Simulation summary

formula  space group  system  method  remark  result
amorphous MoO3 with 4.1 OH per nm² (a model of molybdenum's native oxide)  -  reaction butanal → butanal* (bound by its C and its O), 1.46 nm² cell, gas at 10 Pa  transition-state theory on ωB97M-V//r²SCAN+rVV10  r2SCAN+rVV10 missed its lab check on sticking probabilities; a lower path may exist; one patch of a glass that a learned potential made; the product can fall back, so it assumes a further step that takes 1 s; with estimated vibrations  log10 of the net turnover frequency in s⁻¹ at 150 °C, neglecting competing reactions -8.1; log10 of the net turnover frequency in s⁻¹ at 250 °C, neglecting competing reactions -9.3; log10 of the net turnover frequency in s⁻¹ at 350 °C, neglecting competing reactions -10.2; log10 of the net turnover frequency in s⁻¹ at 450 °C, neglecting competing reactions -10.8
CaPdSn  Pnma  structure optimized with r2SCAN, axes chosen so that c > a > b  DFT-HSE06  -  ballistic conductance per unit area across the (001) plane 0.383 ×10¹⁵ S/m²; ballistic conductance per unit area across the (100) plane 0.277 ×10¹⁵ S/m²; ballistic conductance per unit area across the (010) plane 0.390 ×10¹⁵ S/m²; ballistic conductance per unit area across the (110) plane 0.362 ×10¹⁵ S/m²; ballistic conductance per unit area across the (101) plane 0.359 ×10¹⁵ S/m²; ballistic conductance per unit area across the (011) plane 0.408 ×10¹⁵ S/m²
a-TiO2 (4.1 OH/nm²)  -  reaction C3H9Si* + H2O → C3H10OSi + H* at a full inhibitor layer of (dimethylamino)trimethylsilane (bound by SiMe3(NMe2) + H* → SiC3H9* + C2H7N; 3.4 per nm²), 1.46 nm² supercell, gas pressure 10 Pa  transition-state theory on rev-vdW-DF2//r²SCAN+rVV10  r2SCAN+rVV10 missed its lab check on layers' densities and losses; one patch of a glass that a learned potential made; with estimated vibrations  log10[k(250 °C)/s⁻¹] for the adsorbed precursor state reacting 0.5
Be-alloyed rock-salt MgO containing 4 Be in place of Mg per 16 formula units  -  single quasirandom cell, (001) film, biaxial strain ε∥ = -2%, SG P1  DFT-PBEsol  not checked against measurements  lowest Γ-point optical phonon frequency (32-atom cell, no LO-TO splitting) 168 cm⁻¹; ω_max(Γ) (optical modes, 32-atom cell, no LO-TO splitting) 969 cm⁻¹